Relaxed structures from a DFT study of the etch step (*Si)2(*SiF)SiF + F(g) → (*Si)2SiF2 + *SiF• (F• breaking the Si-Si dimer bond) on Si(100)-(2×1), with one F on each dimer atom

They can include metastable forms and reference structures, such as a clean host or a free molecule. Learned potentials proposed many of the starting structures, and made any amorphous part.

A slab (F9H16Si56), relaxed in r2SCAN+rVV10 with the first 32 atoms held:
81
Lattice="10.8715 0 0 0 10.8715 0 0 0 25" pbc="T T F"
H 0.806 0.806 6.004
H 6.24 0.804 6
H 1.912 1.912 6.004
H 7.35 1.914 6
H 3.523 3.523 6.004
H 8.957 3.522 6
H 4.63 4.63 6.004
H 10.068 4.632 6
H 0.804 6.24 6
H 6.241 6.241 6.004
H 1.914 7.35 6
H 7.348 7.348 6.004
H 3.522 8.957 6
H 8.959 8.959 6.004
H 4.632 10.068 6
H 10.066 10.066 6.004
Si 0 0 6.927
Si 5.436 0 6.927
Si 2.718 2.718 6.927
Si 8.154 2.718 6.927
Si 0 5.436 6.927
Si 5.436 5.436 6.927
Si 2.718 8.154 6.927
Si 8.154 8.154 6.927
Si 4.077 1.359 8.286
Si 9.513 1.359 8.286
Si 1.359 4.077 8.286
Si 6.795 4.077 8.286
Si 4.077 6.795 8.286
Si 9.513 6.795 8.286
Si 1.359 9.513 8.286
Si 6.795 9.513 8.286
Si 8.136 0.02 9.644
Si 5.446 2.704 9.646
Si 10.851 2.74 9.646
Si 2.699 5.449 9.649
Si 8.176 5.419 9.64
Si 0.025 8.122 9.645
Si 5.416 8.177 9.645
Si 2.738 10.858 9.64
Si 1.364 1.365 10.929
Si 6.8 6.798 10.925
Si 9.518 9.509 10.921
Si 4.063 4.069 10.951
Si 6.792 1.362 11.059
Si 9.506 4.078 11.07
Si 1.355 6.774 11.082
Si 4.078 9.524 11.066
Si 10.869 0.015 12.248
Si 5.443 5.438 12.25
Si 2.699 2.71 12.296
Si 8.16 8.159 12.256
Si 2.713 8.162 12.449
Si 5.441 0.013 12.467
Si 8.152 2.719 12.465
Si 10.858 5.417 12.495
Si 9.585 1.314 13.686
Si 6.731 4.133 13.734
Si 4.152 6.769 13.693
Si 9.448 6.857 13.74
Si 6.875 9.482 13.72
Si 1.284 9.565 13.708
Si 4.024 1.412 13.754
Si 1.389 3.991 13.781
Si 3.234 4.986 14.924
Si 7.64 5.943 14.941
Si 5.949 7.671 14.933
Si 10.363 8.667 14.939
Si 8.692 10.415 14.938
Si 2.291 0.378 14.989
Si 4.919 3.242 14.957
Si 1.008 2.341 15.483
F 10.54 2.326 16.35
F 2.856 5.501 16.388
F 8.033 5.556 16.443
F 5.54 8.062 16.427
F 10.771 8.281 16.437
F 2.841 10.649 16.369
F 8.259 10.786 16.431
F 5.328 2.863 16.454
F 2.061 2.87 16.592

A slab (F9H16Si56, net moment 1 μB), relaxed in r2SCAN+rVV10 with the first 32 atoms held:
81
Lattice="10.8715 0 0 0 10.8715 0 0 0 25" pbc="T T F"
H 0.806 0.806 6.004
H 6.24 0.804 6
H 1.912 1.912 6.004
H 7.35 1.914 6
H 3.523 3.523 6.004
H 8.957 3.522 6
H 4.63 4.63 6.004
H 10.068 4.632 6
H 0.804 6.24 6
H 6.241 6.241 6.004
H 1.914 7.35 6
H 7.348 7.348 6.004
H 3.522 8.957 6
H 8.959 8.959 6.004
H 4.632 10.068 6
H 10.066 10.066 6.004
Si 0 0 6.927
Si 5.436 0 6.927
Si 2.718 2.718 6.927
Si 8.154 2.718 6.927
Si 0 5.436 6.927
Si 5.436 5.436 6.927
Si 2.718 8.154 6.927
Si 8.154 8.154 6.927
Si 4.077 1.359 8.286
Si 9.513 1.359 8.286
Si 1.359 4.077 8.286
Si 6.795 4.077 8.286
Si 4.077 6.795 8.286
Si 9.513 6.795 8.286
Si 1.359 9.513 8.286
Si 6.795 9.513 8.286
Si 8.138 0.018 9.641
Si 5.441 2.704 9.64
Si 10.853 2.741 9.643
Si 8.178 5.419 9.64
Si 2.698 5.451 9.649
Si 0.025 8.119 9.646
Si 5.416 8.177 9.643
Si 2.739 10.858 9.64
Si 1.371 1.374 10.929
Si 4.066 4.073 10.95
Si 6.805 6.802 10.924
Si 9.522 9.509 10.923
Si 6.784 1.36 11.048
Si 9.513 4.081 11.07
Si 1.355 6.772 11.088
Si 4.076 9.522 11.066
Si 0.013 0.014 12.239
Si 5.445 5.444 12.245
Si 2.708 2.715 12.298
Si 8.163 8.16 12.259
Si 8.127 2.732 12.433
Si 5.446 0.007 12.457
Si 10.865 5.409 12.506
Si 2.711 8.163 12.45
Si 9.5 1.26 13.622
Si 4.045 1.417 13.744
Si 6.736 4.144 13.727
Si 4.153 6.768 13.692
Si 9.455 6.858 13.742
Si 6.862 9.468 13.726
Si 1.289 9.576 13.714
Si 1.415 3.998 13.802
Si 4.934 3.248 14.948
Si 3.248 4.994 14.919
Si 7.644 5.949 14.935
Si 5.939 7.667 14.926
Si 10.362 8.674 14.937
Si 8.659 10.393 14.936
Si 2.326 0.382 14.986
Si 1.079 2.362 15.51
F 10.537 2.271 16.242
F 5.34 2.865 16.446
F 2.881 5.502 16.392
F 8.029 5.558 16.439
F 5.536 8.053 16.425
F 10.768 8.292 16.438
F 2.88 10.643 16.361
F 8.259 10.801 16.429
F 2.041 2.883 16.685

A slab (F9H16Si56, net moment 1 μB), relaxed in r2SCAN+rVV10 with the first 32 atoms held:
81
Lattice="10.8715 0 0 0 10.8715 0 0 0 25" pbc="T T F"
H 0.806 0.806 6.004
H 6.24 0.804 6
H 1.912 1.912 6.004
H 7.35 1.914 6
H 3.523 3.523 6.004
H 8.957 3.522 6
H 4.63 4.63 6.004
H 10.068 4.632 6
H 0.804 6.24 6
H 6.241 6.241 6.004
H 1.914 7.35 6
H 7.348 7.348 6.004
H 3.522 8.957 6
H 8.959 8.959 6.004
H 4.632 10.068 6
H 10.066 10.066 6.004
Si 0 0 6.927
Si 5.436 0 6.927
Si 2.718 2.718 6.927
Si 8.154 2.718 6.927
Si 0 5.436 6.927
Si 5.436 5.436 6.927
Si 2.718 8.154 6.927
Si 8.154 8.154 6.927
Si 4.077 1.359 8.286
Si 9.513 1.359 8.286
Si 1.359 4.077 8.286
Si 6.795 4.077 8.286
Si 4.077 6.795 8.286
Si 9.513 6.795 8.286
Si 1.359 9.513 8.286
Si 6.795 9.513 8.286
Si 8.133 0.021 9.646
Si 5.457 2.697 9.646
Si 10.863 2.731 9.64
Si 8.164 5.419 9.64
Si 2.697 5.457 9.644
Si 0.018 8.135 9.645
Si 5.423 8.162 9.64
Si 2.735 10.861 9.64
Si 4.076 4.078 10.932
Si 9.511 9.514 10.935
Si 1.373 1.369 10.951
Si 9.509 4.07 11.039
Si 6.785 6.781 10.951
Si 4.084 9.516 11.039
Si 6.794 1.359 11.077
Si 1.359 6.795 11.07
Si 0 0.007 12.262
Si 2.735 2.739 12.288
Si 5.415 5.418 12.288
Si 8.146 8.154 12.262
Si 10.845 5.429 12.433
Si 2.724 8.18 12.433
Si 8.171 2.725 12.451
Si 5.429 10.854 12.451
Si 9.563 1.297 13.74
Si 4.011 1.388 13.731
Si 1.366 4.016 13.717
Si 6.765 4.143 13.731
Si 4.138 6.787 13.717
Si 9.456 6.845 13.717
Si 6.856 9.463 13.74
Si 1.309 9.569 13.718
Si 2.207 0.49 14.947
Si 0.494 2.205 14.947
Si 2.985 5.169 14.919
Si 7.663 5.947 14.947
Si 5.949 7.66 14.947
Si 10.386 8.639 14.912
Si 8.679 10.346 14.945
Si 5.509 2.645 15.029
F 6.581 1.573 15.557
F 2.604 0.097 16.448
F 0.114 2.607 16.449
F 4.897 3.256 16.368
F 8.057 5.55 16.448
F 2.511 5.643 16.368
F 5.546 8.04 16.449
F 10.783 8.242 16.412
F 8.383 10.642 16.487

A slab (F9H16Si56, net moment 1 μB), relaxed in r2SCAN+rVV10 with the first 32 atoms held:
81
Lattice="10.8715 0 0 0 10.8715 0 0 0 25" pbc="T T F"
H 0.806 0.806 6.004
H 6.24 0.804 6
H 1.912 1.912 6.004
H 7.35 1.914 6
H 3.523 3.523 6.004
H 8.958 3.522 6
H 4.63 4.63 6.004
H 10.068 4.632 6
H 0.804 6.24 6
H 6.241 6.241 6.004
H 7.348 7.348 6.004
H 1.914 7.35 6
H 3.522 8.958 6
H 8.959 8.959 6.004
H 4.632 10.068 6
H 10.066 10.066 6.004
Si 0 0 6.927
Si 5.436 0 6.927
Si 2.718 2.718 6.927
Si 8.154 2.718 6.927
Si 0 5.436 6.927
Si 5.436 5.436 6.927
Si 2.718 8.154 6.927
Si 8.154 8.154 6.927
Si 4.077 1.359 8.286
Si 9.513 1.359 8.286
Si 1.359 4.077 8.286
Si 6.795 4.077 8.286
Si 4.077 6.795 8.286
Si 9.513 6.795 8.286
Si 1.359 9.513 8.286
Si 6.795 9.513 8.286
Si 8.135 0.019 9.645
Si 5.457 2.697 9.644
Si 10.862 2.735 9.639
Si 8.162 5.423 9.64
Si 2.696 5.458 9.646
Si 0.021 8.133 9.646
Si 5.419 8.164 9.639
Si 2.731 10.863 9.64
Si 4.077 4.076 10.931
Si 9.514 9.512 10.935
Si 1.37 1.374 10.951
Si 9.517 4.084 11.038
Si 6.78 6.784 10.951
Si 4.07 9.509 11.038
Si 6.795 1.359 11.071
Si 1.359 6.795 11.077
Si 0.008 0 12.262
Si 2.739 2.736 12.288
Si 5.417 5.415 12.288
Si 8.154 8.146 12.262
Si 8.18 2.726 12.432
Si 5.428 10.846 12.433
Si 10.854 5.429 12.451
Si 2.725 8.171 12.451
Si 9.569 1.31 13.716
Si 4.017 1.368 13.717
Si 1.389 4.012 13.731
Si 6.786 4.137 13.716
Si 4.142 6.765 13.731
Si 9.463 6.857 13.74
Si 6.844 9.456 13.716
Si 1.298 9.563 13.74
Si 2.206 0.494 14.945
Si 0.491 2.207 14.946
Si 5.171 2.983 14.923
Si 7.66 5.948 14.945
Si 5.947 7.663 14.947
Si 10.346 8.68 14.944
Si 8.639 10.387 14.91
Si 2.644 5.51 15.031
F 1.571 6.584 15.553
F 2.607 0.114 16.447
F 5.667 2.488 16.358
F 0.096 2.604 16.446
F 3.251 4.902 16.372
F 8.041 5.546 16.447
F 5.55 8.057 16.446
F 8.243 10.783 16.41
F 10.642 8.384 16.486

A slab (F9H16Si56), relaxed in r2SCAN+rVV10 with the first 32 atoms held:
81
Lattice="10.8715 0 0 0 10.8715 0 0 0 25" pbc="T T F"
H 0.806 0.806 6.004
H 6.24 0.804 6
H 1.912 1.912 6.004
H 7.35 1.914 6
H 3.523 3.523 6.004
H 8.957 3.522 6
H 4.63 4.63 6.004
H 10.068 4.632 6
H 0.804 6.24 6
H 6.241 6.241 6.004
H 1.914 7.35 6
H 7.348 7.348 6.004
H 3.522 8.957 6
H 8.959 8.959 6.004
H 4.632 10.068 6
H 10.066 10.066 6.004
Si 0 0 6.927
Si 5.436 0 6.927
Si 2.718 2.718 6.927
Si 8.154 2.718 6.927
Si 0 5.436 6.927
Si 5.436 5.436 6.927
Si 2.718 8.154 6.927
Si 8.154 8.154 6.927
Si 4.077 1.359 8.286
Si 9.513 1.359 8.286
Si 1.359 4.077 8.286
Si 6.795 4.077 8.286
Si 4.077 6.795 8.286
Si 9.513 6.795 8.286
Si 1.359 9.513 8.286
Si 6.795 9.513 8.286
Si 8.137 0.016 9.642
Si 5.457 2.697 9.639
Si 10.862 2.733 9.638
Si 8.163 5.421 9.638
Si 2.697 5.457 9.639
Si 0.017 8.137 9.642
Si 5.421 8.163 9.638
Si 2.733 10.862 9.638
Si 1.367 1.367 10.946
Si 4.077 4.077 10.922
Si 6.787 6.787 10.946
Si 9.513 9.513 10.939
Si 9.512 4.077 11.04
Si 4.077 9.513 11.04
Si 6.794 1.359 11.064
Si 1.359 6.794 11.065
Si 2.73 2.73 12.25
Si 0.004 0.004 12.251
Si 5.424 5.424 12.25
Si 8.15 8.15 12.25
Si 8.174 2.711 12.432
Si 10.851 5.442 12.432
Si 2.711 8.174 12.432
Si 5.442 10.851 12.432
Si 3.978 1.35 13.688
Si 9.57 1.294 13.717
Si 1.349 3.977 13.688
Si 6.803 4.174 13.688
Si 4.175 6.803 13.688
Si 9.455 6.858 13.717
Si 6.858 9.454 13.717
Si 1.295 9.569 13.717
Si 2.874 5.279 14.849
Si 2.186 0.489 14.925
Si 0.489 2.185 14.925
Si 5.277 2.875 14.85
Si 7.664 5.967 14.925
Si 5.967 7.664 14.925
Si 10.366 8.658 14.908
Si 8.658 10.366 14.907
F 4.077 4.076 15.459
F 5.771 2.381 16.269
F 2.382 5.77 16.27
F 2.623 0.098 16.418
F 0.098 2.622 16.418
F 8.055 5.53 16.418
F 5.531 8.056 16.418
F 10.763 8.261 16.409
F 8.262 10.763 16.409
